- monoclinic IrAuTe$_{4}$(100) surface (P2/m): r2SCAN+rVV10 E$_{surf}$ 0.47 J m-2
- monoclinic InP$_{3}$O$_{9}$(20-1) surface (Cc): r²SCAN (remark: may be polar) E$_{surf}$ 1.19 J m-2
- Ba3IrO7 (P4/mbm), (100) surface: r²SCAN E$_{surf}$ 0.47 J m-2
- orthorhombic In$_{2}$ZnCu$_{2}$S$_{5}$(401) surface (C222$_{1}$): r²SCAN E$_{surf}$ 0.55 J m-2
- monoclinic RuGd$_{2}$LiO$_{6}$(10-2) surface (P2$_{1}$/c): r²SCAN (remark: may be polar) E$_{surf}$ 1.30 J m-2
- Tl4As2O7 (C2/c), (10-1) surface: r2SCAN+rVV10 E$_{surf}$ 0.38 J m-2
- tetragonal AlZn$_{2}$AgTe$_{4}$(100) surface (I-4): r²SCAN E$_{surf}$ 0.63 J m-2
- orthorhombic GaTi$_{3}$N(010) surface (Cmcm): r²SCAN E$_{surf}$ 2.42 J m-2
- hexagonal Ta$_{2}$SrBa$_{3}$O$_{9}$(0001) surface (P6$_{3}$/m): r²SCAN E$_{surf}$ 0.87 J m-2
- Ca3Al2O6 (R-3), (21-31) surface: r²SCAN E$_{surf}$ 1.22 J m-2
- orthorhombic Ta$_{3}$Ti$_{5}$Ra$_{3}$LiO$_{21}$(001) surface (Cmc2$_{1}$): r²SCAN E$_{surf}$ 1.12 J m-2
- ureyite (CrNaSi$_{2}$O$_{6}$), (100) surface: r2SCAN+U E$_{surf}$ 1.41 J m-2
- orthorhombic RhNi$_{3}$Si$_{4}$(110) surface (Pmn2$_{1}$), ISPIN = 1: r²SCAN E$_{surf}$ 1.86 J m-2
- CdGeO3 ilmenite (R-3), (2-1-13) surface: r²SCAN E$_{surf}$ 0.97 J m-2
- monoclinic LaBaF$_{5}$(100) surface (C2/c): r²SCAN E$_{surf}$ 0.51 J m-2
- SnB2O3F2 (P31m), (10-13) surface: r2SCAN+rVV10 E$_{surf}$ 0.75 J m-2
- Ba3IrN3 (P63/m), (20-21) surface: r²SCAN E$_{surf}$ 0.58 J m-2
- Cd2BeTe3 (Cmc21), (100) surface: r²SCAN E$_{surf}$ 0.27 J m-2
- orthorhombic RbSbTeO$_{6}$(011) surface (Imma): r²SCAN E$_{surf}$ 1.15 J m-2
- cubic Nb$_{4}$SrK$_{3}$O$_{12}$(411) surface (Im-3m): r²SCAN E$_{surf}$ 1.07 J m-2
- BiAl2P(102) slab (I-42d): r²SCAN E$_{surf}$ 0.67 J m-2
- cubic OsV(211) surface (Pm-3m): r²SCAN E$_{surf}$ 3.06 J m-2
- rhombohedral Al$_{2}$Zn$_{3}$S$_{6}$(11-20) surface (R3): r²SCAN E$_{surf}$ 0.61 J m-2
- orthorhombic AlTa(100) surface (Cmmm): r²SCAN E$_{surf}$ 2.32 J m-2